1. amorphous In-Ga-Zn oxide (In:Ga:Zn = 1:3:2), O atom (bonded to 2 Ga and 1 Zn; 3.86 Å from the defect) at an O vacancy (charge 0; the missing O was bonded to 2 Ga and 1 Zn; nearest metals Ga at 1.7 Å, Ga at 1.7 Å, Zn at 2.8 Å, Ga at 3.2 Å and Ga at 3.3 Å): LAK on r²SCAN geometries (remark: such values missed their lab check; a learned potential made the glass) ¹⁷O quadrupolar coupling constant C_Q 3.72 MHz
2. near-interface C adatom dangling bond over second-layer C, 3 × Si back bonds, SiO2 on polar 4H-SiC, 0.5 Å into the amorphous SiO2 from interface 1, the Si face, (0001), of 4H-SiC against SiO2, total charge 0, reaction: among the atoms of C• + H2O, a step that breaks Si-C and O-H and forms C-H: r²SCAN+rVV10 (remark: one path at one site in one model; the start is hardly a minimum; not checked against measurements) reaction energy -3.27 eV
3. an O vacancy near the interface of monoclinic HfO2(001) on amorphous SiO2, 1.7 Å into the monoclinic HfO2 from interface 2, total charge +1, reaction: H in the O vacancy → the vacancy + H on a nearby anion: HSE06 (remark: one path at one site in one model; not checked against measurements) forward reaction barrier 2.75 eV, barrier height for the reverse reaction 0.83 eV, reaction energy 1.91 eV
4. C on O's site with added H near the interface of amorphous SiO2 on amorphous InGaZnO4, 4.0 Å into the amorphous InGaZnO4 from interface 1: HSE06 (remark: one site in one model; the passivant doesn't stay bonded at the defect) total spin moment in charge state +7 0.00 Bohr magnetons
5. Si(100)-(2×1), with one H on each dimer atom, etch step (*Si)2(*SiH)SiH + F2(g) → (*Si)(*SiH)SiHF + *SiF (F2 breaking the Si-Si back bond; doped with As; As in place of a subsurface Si, two bonds from the site), 1.18 nm² cell: HSE06-D3(BJ)//r²SCAN+rVV10 (remark: not checked against measurements; a state is metallic, and so sensitive to the k-mesh; its electronic state is in doubt) ΔE_r for the best of the sites examined (separated reactants to product) -6.66 eV
6. second intermediate in the aqueous cleavage of the Si-Si bond of SiH(OH)2-SiH3 (a cluster model of silicon) by F⁻ with NH4⁺, 3 further explicit waters, etchant at 1 mol/L, its parts already together, associative path; at this point: with the bond broken and a new group on the center: ωB97M-V/SMD//B3LYP-D4 IAO partial charge of the central Si 1.73 e, intrinsic atomic orbital (IAO) charge of the departing silicon -0.26 e, Wiberg bond order of the new Si–F bond 0.61
7. a Si dangling bond (backed by three O) with added F near the interface of SiO2 on Si(111), 4.8 Å into the amorphous SiO2 from interface 2: HSE06 (remark: one site in one model; the site was built around H, so may be tight; a lower structure may be missing; not checked against measurements) E_b(F) at constant q = 0 (vs. free F atom, E_b > 0 means bound) 6.95 eV, dissociation energy to release a free F atom with the Fermi level at the VBM of Si (positive if bound) 6.94 eV, dissociation energy to release a free F atom with the Fermi level at midgap of Si (positive if bound) 6.95 eV, BE relative to gas-phase atomic F (E_C − E_F = 0 in Si, positive = favorable binding) 6.95 eV
8. bulk RuAl in the CsCl structure, free of defects, pulled normal to (111) at 0 K with the lateral lattice held and no shear, in its smallest cell, which allows no slip: RPBE (remark: not checked against measurements) σ_ideal (peak normal tensile stress) 28.2 GPa
9. indium gallium oxide (amorphous, 2 In per 1 Ga), O atom (bonded to 3 Ga; 2.92 Å from the defect) at an O vacancy holding one H (charge -1; as H on metal; the missing O was bonded to 2 In and 2 Ga; nearest metals In at 1.9 Å, Ga at 1.9 Å, Ga at 2.1 Å, In at 2.6 Å and Ga at 3.5 Å): LAK on r²SCAN geometries (remark: such values missed their lab check; a learned potential made the glass; metals trap two of the electrons, and in HSE06 such forms are almost never as stable as charge +1) ¹⁷O quadrupolar coupling constant C_Q 6.65 MHz
10. silanol-terminated SiO2 (α-cristobalite, (101) face) with 4.9 single ≡Si–OH sites per nm², adsorbed product of the step O-H* + SbI3 → O-SbI2* + HI, coverage 0.61 per nm²: r²SCAN on r²SCAN+rVV10 geometries (remark: the product may have lower forms) vacuum-level shift upon adsorption (vs. the adsorbate-free surface) 0.03 eV
11. cleavage of SiI3N(C(CH3)(NCH(CH3)2))(CH(CH3)2)* into N,N'-diisopropylacetamidinate (iPr-amd*) and SiI3* on Ni/Si-terminated NiSi(010) in the b < a < c setting, iPr-amd: N,N'-diisopropylacetamidinate: r²SCAN+rVV10//rev-vdW-DF2 (remark: not checked against measurements; the surface itself rearranges; a lower, chelated state may have been missed; an adsorbate has partly split) reaction energy with each species adsorbed separately -3.07 eV
12. indium zinc oxide (amorphous, 1 In per 5 Zn), O atom (bonded to 1 In and 2 Zn; 1.49 Å from the defect) at an O vacancy holding two H (charge +2; as one H on metal and a hydroxyl; the missing O was bonded to 2 In and 2 Zn; nearest metals Zn at 1.9 Å, Zn at 1.9 Å, In at 2.6 Å, In at 2.9 Å and Zn at 3.3 Å): r2SCAN (remark: not checked against measurements; a learned potential made the glass; without the cell's charged background, about 0.2 eV higher per unit of positive charge; with the core hole its sign may differ) O 1s binding energy shift in the initial-state approximation, relative to the O mean in the pristine film -0.34 eV, initial-state chemical shift of the O 1s XPS binding energy from the same atom's defect-free value 0.08 eV
13. β-Si3N4(0001) with NH2 at 6.0 × 10¹⁴ cm⁻² and NH at 6.0 × 10¹⁴ cm⁻², reaction N-H* + W(NtBu)2(NMe2)2 → N-W(NtBu)(NHtBu)(NMe2)2* (addition across a double bond), 1.50 nm² cell: RPBE//r²SCAN+rVV10 (remark: not checked against measurements) E(TS) − E(adsorbed reactants) 3.18 eV, E(TS) − E(separated reactants) 3.74 eV, backward energy barrier 0.90 eV, overall E_a (max. rise from any state to a later state) 3.74 eV
14. dissociation of adsorbed RuOF4 into adsorbed RuF4 and O on F-precovered Ru(0001) (11.8 F atoms per nm²), 1.02 nm² cell: RPBE//rev-vdW-DF2 apparent activation barrier, referenced to the gas-phase reactant 3.61 eV
15. SiH3SiH2 adsorbed on the Cp-precovered, Co/Si-terminated CoSi(100) surface (1.9 Cp/nm²), 1.56 nm² cell: rev-vdW-DF2 minimum adsorbate–surface Si–Co distance 2.28 Å, shortest adsorbate-surface Si-Si bond length 2.78 Å, minimum adsorbate–surface H–Co distance 1.54 Å, maximum Si-H bond length within the adsorbate 1.81 Å, Si–Si bond length in the adsorbate 2.42 Å
16. 4H-SiC in P63mc, Si on C's site next to interstitial F, 4H polytype, charge +1, on the C site with 4 Si at 1.89 Å, atom: Si with 1 F at 1.64 Å and 3 Si at 2.11 to 2.16 Å, part of the defect: r²SCAN ΔSCF (remark: such values missed their lab check; the frozen core may make Si's shifts 10 to 20% too large) Si 2p XPS chemical shift vs. the mean of all silicon sites in the defect-free crystal -1.03 eV, Si 2p BE shift due to initial-state effects, relative to the pristine bulk value averaged over Si sites -0.91 eV, ΔE_B(Si 2p) due to final-state effects (vs. site-averaged Si in the pristine host) -0.12 eV